DFT results

[DFT (PBEsol)] FeCo5Ge3 (P63/mcm), neutral point defect Ge_Co (14-fold site), 36-atom cell, from the pure elements (remark: doubtful: the cells may differ in a second way, such as a distortion that only some of them made, so their differences needn't come from the stated change): defect formation energy = 0.65 eV
[DSH] Mg2CdZn5O8 (R3m), neutral O vacancy (site 8 of 8), 48-atom cell: calculated width of the largest electronic gap close to E_F = 2.859 eV, calculated energy separation between the highest filled and lowest empty states = 2.859 eV
[PET-OMat-S (machine-learned potential)] Mg4NiCu2 (R-3m), neutral point defect Mg_Ni, 28-atom cell, from the pure elements: defect formation energy = 0.60 eV
[HSE06 hybrid DFT] Mn3CoSi (P213): net magnetic moment μ = 2.40 Bohr magnetons per atom
[r²SCAN+D3(BJ)] Au2AgAl (P4/mmm): average DOS within approximately ±0.2 eV of the Fermi level = 0.249 states/eV per atom
[HSE06 hybrid DFT] InGa4AlSb6 (P2), point defect Sn_Sb (next to 1 Al, 2 Ga and 1 In), 1 in 24 (remark: doubtful: the k-mesh, or the interpolation on it, may be too coarse): calculated width of the largest electronic gap close to E_F = 0.710 eV
[DD-RSH-CAM] Al4Te3SSe2 (Cm): calculated band gap = 2.51 eV
[HSE06 hybrid DFT] Ca2AgIn8 (P4/mmm), neutral point defect V_Ca, 33-atom cell, from the pure elements (remark: doubtful: it includes the strain energy of another functional's geometry): defect formation energy = 1.64 eV
[BEEF-vdW] Ti3PdPt2In3 (P-6): volume = 18.2 A^3/atom
[DFT (PBEsol)] RhSi2 (Cmce), neutral point defect V_Rh, 48-atom cell, Si-rich (remark: doubtful): defect formation energy = 1.17 eV
[MS1] Hg7Se2Te5 (P1), point defect S_Te (site 2 of 5), 1 in 10: calculated energy separation between the highest filled and lowest empty states = 0.000 eV
[DFT (PBEsol)] MnSb4Se7 (C2/m) (remark: not the ground state): maximum spin magnetic moment on a single atom = 4.216 Bohr magnetons
[r2SCAN meta-GGA] Sr2Rh4ZnSn3 (C222), point defect Sb_Sn (5-fold site), 1 in 9: average DOS within approximately ±0.4 eV of the Fermi level = 0.469 states/eV per atom
[r2SCAN meta-GGA] DyCuOSe (P4/nmm) (remark: not the ground state): maximum spin magnetic moment on a single atom = 4.787 Bohr magnetons
[AM05] MgLaNi4 (F-43m), neutral point defect Mg_Ni, 24-atom cell, from the pure elements (remark: doubtful: it includes the strain energy of another functional's geometry): defect formation energy = 0.52 eV
[r2SCAN meta-GGA] Hg2Zn6S5Se3 (P3m1), point defect Te_S (site 4 of 5), 1 in 15: ΔE_sub = 0.95 eV